First-principles data

crystal, space group, functional, remark, polycrystalline longitudinal sound velocity [km/s], S-wave velocity of the polycrystalline material [km/s], Debye temperature from elastic wave velocities [K]
TlCuF3, Pm-3m, PBEsol, doubtful, 3.983, 1.902, 267.6